{"compound": "TaNiSi", "space_group": "Pnma", "system": "(100) slab, d_slab = 9.2 Å", "method": "r2SCAN", "density of states within about 0.2 eV of the Fermi level [states/eV per atom]": 0.826}
{"compound": "TiPd₄Al₃", "space_group": "R3̄m", "system": "(112̄0) slab, d_slab = 6.5 Å", "method": "HSE12", "density of states within about 0.2 eV of the Fermi level [states/eV per atom]": 0.345}
{"compound": "Sc₂SnN", "system": "(11-20) film, ≈10-Å-thick layer with the outermost Sc substituted by Lu, indices in the ordered crystal's lattice basis", "method": "WC", "density of states within about 0.2 eV of the Fermi level [states/eV per atom]": 0.437}
{"compound": "Ti₂Nb₂CN₃", "space_group": "P4mm", "system": "(110) slab, d_slab = 8.7 Å", "method": "HSE06", "density of states within about 0.2 eV of the Fermi level [states/eV per atom]": 0.288}
{"compound": "Ru₂CuAl₃", "space_group": "P4/nmm", "system": "(100) slab, d_slab = 4.2 Å", "method": "HSE06", "density of states within about 0.2 eV of the Fermi level [states/eV per atom]": 0.463}
{"compound": "Ba₂IrO₃", "space_group": "Immm", "system": "(010) slab, d_slab = 8.0 Å", "method": "r2SCAN+D3(BJ)", "density of states within about 0.2 eV of the Fermi level [states/eV per atom]": 0.414}
{"compound": "SrZnIn₂Sn", "space_group": "I4mm", "system": "(100) slab, d_slab = 4.7 Å", "method": "HSE12s", "remark": "doubtful", "density of states within about 0.2 eV of the Fermi level [states/eV per atom]": 0.528}
{"compound": "HfZr₂Cu", "space_group": "P4/mmm", "system": "(110) slab, d_slab = 6.7 Å", "method": "optB88-vdW", "density of states within about 0.2 eV of the Fermi level [states/eV per atom]": 1.524}